Computed values

rev-vdW-DF2 predicts that Al(C2H5)I2* → Al(C2H5)I* + I* on Al/Cu-terminated η2-CuAl(001) (axes b < c < a) has an Al-I bond length in the transition state (breaking bond) of 3.45 Å, a magnitude of the TS imaginary frequency with the slab atoms held fixed of 35 1/cm, a Q_ads^TS (Bader, net) of -0.45 e and a ΔE_ZPE‡ for the forward reaction of -0.01 eV.

r2SCAN+rVV10 gives a gain peak (mostly the O-H stretch of weakly hydrogen-bonded OH bonded to Si; the 2nd highest in wavenumber of 3 such) in the infrared difference spectrum (after less before, reacting groups only, field normal to the surface, 20 cm-1 line width) of the step Hf-O-H* + TiCl4 → Hf-O-TiCl3* + HCl (earlier: HfCl4 binds at O-H and loses Cl as HCl, then H2O replaces the grafted group's Cl with OH, releasing HCl (three times)) on α-cristobalite SiO2(101) with a single-silanol density of 4.9 nm⁻² (slab model with a cell area of 1.6 nm²) (remark: such values missed their lab check in r2SCAN+rVV10; the product may have lower forms) a harmonic frequency ω of 3723 1/cm.

DD-PBE0 on HSE06 geometries gives Al-site Ti complexed with Al-site Y (Ti_Al–Y_Al) in AlN (charge -1, spin 1, about Cs symmetry, nucleus: Y with 5 N at 2.12 to 2.80 Å, part of the defect, 3.11 Å from the atom with the most spin) a Voronoi spin population of the atom of 0.057 electrons.

DD-RSH-CAM gives Y-site Rh (Rh_Y) in YAl3N4 in Cm (ordered alloy) (remark: less sure for a partly filled d or f shell; a charge may not be stable) an E(-/2-) - E_VBM of 4.00 eV and an E_CBM - E(-/2-) of 0.26 eV.

r2SCAN+rVV10//rev-vdW-DF2 gives HCO(ads) → CO(ads) + H(ads) on Al/Cu-terminated θ-CuAl2(101) (remark: not checked against measurements; the surface itself rearranges) a reaction energy at infinite separation of the adsorbed species of 0.37 eV.

PBEsol + harmonic transition-state theory on rescaled r2SCAN geometries and vibrations predicts that diffusion of interstitial C in Ti2AlN in P63/mmc (C on the N site with that atom kicked out in the ground state, along the fastest diffusion direction, in the (001) plane) (remark: not checked against measurements; the lowest interstitial has a host atom off its site, which may take a high barrier to reach; in the undisturbed crystal it would dissolve less, bind to vacancies more strongly and perhaps move faster; reaching this path from the most stable site may cost more) has a log₁₀ D (D in m²/s) at 100 °C of -30.7, a log₁₀ D (D in m²/s) at 400 °C of -20.0, a log₁₀ D (D in m²/s) at 800 °C of -15.0, a diffusion Ea (local Arrhenius slope, 400 °C) of 1.79 eV and a base-10 logarithm of the Arrhenius prefactor for diffusion in m²/s at 400 °C of -6.6.

LAK on r2SCAN geometries gives an O atom (bonded to 3 Ga; 2.18 Å from the defect) at an O vacancy holding one H (charge +1; as H on metal; the missing O was bonded to 3 Ga; nearest metals Ga at 1.6 Å, Ga at 1.9 Å, Ga at 2.3 Å, Ga at 3.2 Å and Ga at 3.6 Å) in amorphous Ga-Zn-O with Ga:Zn = 5:1 (remark: such values missed their lab check; a learned potential made the glass; includes a lasting rearrangement of the glass) a NQCC C_Q for ¹⁷O of 5.13 MHz.

HSE06 ΔSCF on r2SCAN geometries predicts that B on C's site next to Mg on C's site in C in Fd-3m (charge -1, atom: C with 1 B at 1.52 Å, 3 C at 1.54 to 1.57 Å and 1 Mg at 2.40 Å, 1.5 Å from the defect) (remark: such values missed their lab check; one k-point can split like atoms by about 0.3 eV) has an EB(C 1s) − EB(C 1s, perfect crystal) of -0.97 eV.

r²SCAN predicts that an In atom (bonded to 6 O; 3.15 Å from the defect) at interstitial H (charge -1; as H on metal; nearest metals In at 1.8 Å, In at 1.9 Å, Zn at 2.7 Å, Zn at 3.0 Å and In at 3.2 Å) in amorphous In-Ga-Zn oxide (In:Ga:Zn = 2:1:1) (remark: not checked against measurements; a learned potential made the glass; usually not the lowest form at this charge; without the cell's charged background, about 0.2 eV higher per unit of positive charge; with the core hole its sign may differ) has an initial-state ΔBE(In 1s) vs. the In mean in the defect-free film of 0.24 eV and a defect-induced initial-state shift in the In 1s binding energy of the same atom of 0.21 eV.

r²SCAN gives a hydroxyl's O at interstitial H (charge +1) in amorphous InGaZnO_x (In/Ga/Zn molar ratio 3/1/2) (remark: such values missed their lab check; a learned potential made the glass; some sites aren't minima in HSE06; some sites include a lasting rearrangement of the glass) a ¹⁷O NMR quadrupolar coupling magnitude abs(C_Q), averaged over 29 sites of 5.43 MHz, an unsigned ¹⁷O QCC (C_Q), min. over 29 sites of 2.44 MHz, a max abs(C_Q) of ¹⁷O over 29 sites of 6.91 MHz, a 1σ scatter of absolute ¹⁷O C_Q values over 29 sites of 1.01 MHz and a site-averaged magnitude of C_Q for ¹⁷O coordinated to 2 In and 1 Zn (9 sites) of 5.30 MHz.

TASK on r2SCAN geometries gives ZnSe (F-43m) with Li on 1.56% of the Zn sites (3.4×10²⁰ cm⁻³) (periodic array of neutral dopants, at the undoped r2SCAN lattice, no spin-orbit coupling) (remark: not checked against measurements) a p/NA of 1.

r2SCAN with HSE06 band edges predicts that a substitutional Ce impurity at the Ge site in tetragonal GeSi₃ in P-4m2 (alloy with an ordered atomic arrangement) (remark: this method missed its lab check) has a maximum stable charge state of 1 e and a q_min (lowest stable charge state) of -1 e.

ωB97M-V/SMD//B3LYP-D4 with no outer waters gives the aqueous conversion of [Pb(C2H4NO2)2] (distorted seesaw, singlet, ligand bound by 2 amine N and 2 carboxyl O) to [Pb(C2H4NO2)2(H2O)] (square pyramidal, singlet, ligand bound by 2 amine N and 2 carboxyl O) (balanced by liquid water; ligand, in any protonation state: glycinate) (remark: not checked against measurements) a ΔG° at 25 °C of 15.8 kJ/mol.

BEEF-vdW on rev-vdW-DF2 geometries gives an ordered monolayer of the carboxylic acid C13H26O2 (R-COOH → RCOO* + ½ H2, R = dodecyl) on bare Ta(110) (remark: not checked against measurements; a small difference, which magnifies errors; at one density or more, a carboxylate has bent over, and binds through its carbon too) a ΔE_rxn per additional molecule for a coverage change from 3.72 to 4.35 nm⁻² (exothermic if negative) of -2.9 eV and a ΔE_rxn per additional molecule for a coverage change from 4.35 to 5.21 nm⁻² (exothermic if negative) of -2.7 eV.

HSE06 ΔSCF on r2SCAN+rVV10 geometries predicts that an O atom (bonded to C, and to Hf of the surface; accepting an H bond from O) of intact adsorbed hexafluoroacetylacetone (enol) on amorphous HfO2 with a surface fluorine density of 6.7 nm⁻² (adsorbate coverage of 0.84 per nm²) (remark: its lab check passed, but had no case like this; one small patch, and a learned potential made the glass; the surface is metastable, as it has a lower form; a bond of the surface opens) has an O 1s binding energy (referenced to the vacuum level of the adsorbate-free surface, calibrated to one measured line) of 537.22 eV and an O 1s binding energy shift relative to the substrate peak of 1.59 eV.

HSE06 gives N_O + H near the interface of amorphous Al2O3 on amorphous InGaZn4O7 (a-Al2O3 side of interface 1, d = 0.3 Å) (remark: one site in one model) an integrated spin density in charge state +2 of 0.00 μB.